crystal; symmetry; case; method; mean strain normal to the load axis [%]
BaSrTl2I6; R3; +3% uniaxial strain along [0001]; r2SCAN; -1.139
tetragonal Cd3Hg2S3Te2; I-4m2, No. 119; -1.2% strain applied along the [001] axis; HSE06; 0.481
hexagonal UReB3; P63/mmc, No. 194; +0.8% strain applied along the [11-20] axis; r2SCAN; -0.153
trigonal Fe2Co9Pd; P3m1, No. 156; -1% strain applied along the [0001] axis; PBEsol; 0.205